Computed values

At the LDA level, Ba3Ca3As2P4 (space group P-62m) (remark: doubtful: it includes the strain energy of another functional's geometry) shows an E_f of -1.1 eV atom⁻¹.

According to LDA, TaPt2Se4STe (space group Cm) (remark: doubtful: it includes the strain energy of another functional's geometry) has an E_f of -0.4 eV atom⁻¹.

According to HSE06, Sc3SeS2 (space group Immm) (remark: doubtful: it includes the strain energy of another functional's geometry) has an E_f of -1.9 eV atom⁻¹.

According to mBEEF, SrScHfPt2 (space group I-4m2) (remark: doubtful: it includes the strain energy of another functional's geometry) has an E_f of -1.0 eV atom⁻¹.